Simulation summary

At the DFT (r2SCAN) level, LaPd₂Ga₄ (Pnma) shows an EFG Vzz (La) of 4.60 ×10²¹ V/m², a quadrupole asymmetry parameter for lanthanum of 0.87, an unsigned quadrupole coupling constant (QCC) of La of 22.9 MHz and a max. NQR freq. (La) of 4.52 MHz.